Simulation summary

Calculations on monoclinic Cd6S4SeTe (space group No. 8) with hybrid DFT (HSE06) yield a highest zone-centre vibration of the computed cell of 282.5 cm⁻¹ and an energy of mixing from Cd6S5Se and Cd6Te5Se in the P31m structure of 9.826 meV/atom.
With hybrid DFT (HSE06), we obtain for orthorhombic AgInSn (space group No. 46) (remark: doubtful: differences from other cells or methods may come from unequal k-meshes, smearings or other settings) a highest zone-centre vibration of the computed cell of 161.1 cm⁻¹.